Computed values

clean (110)-oriented InP surface, surface In atom (bonded to 3 P, and to F of the adsorbate; 0.3 Å below the adsorbate-free surface's top heavy atom) beside reacted F2 (split into F (on P) and F (on In)), coverage 0.68 per nm² / r2SCAN+rVV10 (remark: other products may be lower) / distance from In to its nearest bonded P neighbour 2.51 angstrom / maximum In–P bond length 2.65 angstrom / r(In_surf–F_ads) 1.98 angstrom